DFT results

Task: estimate the r²SCAN+D4 result for Sc2O2ICl in Pmm2.
Answer: net magnetic moment 0.00 μB per atom

Q: What does r²SCAN+rVV10 give for TlTaOI₄ in C2/m?
A: The density is 6.78 g/cm³, the energy above competing phases is 0 meV/atom and the cohesive energy is 3.88 eV/atom.